Calculated properties

With DFT (r2SCAN), we obtain for the (100) face of Cs$_{5}$SiBiAs$_{2}$ in Pnma (remark: perhaps lowered by a distortion) an E$_{surf}$ of 0.2 J/m².
With vdW-DF-cx, we obtain for 1T-TaSe2 in P-3m1 a calculated bandgap of 0.0 eV. Experiment gives TaSe2 (phase not stated) a band gap of 0 eV (a metal, no gap).
With r²SCAN+rVV10, we obtain for ThVO$_{4}$Br in C2/m a formation energy from the elements of -3.0 eV per atom.
With DFT (r2SCAN), we obtain for MgHf$_{2}$N$_{3}$ in Immm a modulus of rigidity of 178 GPa and a Young's modulus of elasticity of 427 GPa.
With r²SCAN+rVV10, we obtain for LiIn$_{4}$P$_{3}$TeS in R3m a formation energy from the elements of -0.5 eV per atom.
Calculations on copper gallium sulfide in Pna2$_{1}$ (bands: hse06, direction: fastest, kelvin: 300, field: 100, length: 50) with ensemble Monte Carlo (on r²SCAN's valleys corrected by HSE06) yield an electron v$_{d}$,max of 1.74 10⁷ cm/s, a field strength at which the electron drift velocity rises to 90% of its maximum of 25 kV/cm, a field E$_{peak}$ of maximum electron drift velocity of 35 kV/cm, a relative decrease in electron velocity between the peak-velocity field and twice that field of 35 %, an electron drift velocity at 100 kV/cm of 0.85 10⁷ cm/s and an electron ⟨E⟩ at 100 kV/cm of 0.579 eV.
Calculations on AlCr$_{2}$V$_{3}$O$_{12}$ in C2/m with r²SCAN+U yield a formation energy from the elements of -2.5 eV per atom.
Calculations on Mg$_{2}$OSe in Pmmn with r²SCAN with the gap of HSE06, with independent particles yield an optical constant k of the film at 633 nm of 0.00 and an index of refraction of the film at 633 nm of 2.25.
Calculations on Ta$_{3}$VC$_{4}$ in Cmmm with DFT (r2SCAN) yield a bulk modulus K of 304 GPa.
Calculations on CdBeSe2 in I-42d with hybrid DFT (HSE06) yield a formation energy from the elements of -0.8 eV per atom.
Calculations on TiV2O6 in Cm with r²SCAN+U yield a mass density of 4.15 g/cm3 and a formation energy ΔE$_{cp}$ relative to the most competing phases of 91 meV per atom.
With r²SCAN, harmonic, we obtain for MgHfAgB$_{3}$ in P$\bar{3}$m1 (element: Ag) a r2SCAN rms vibrational amplitude of Ag per Cartesian direction at 298 K of 0.123 Å.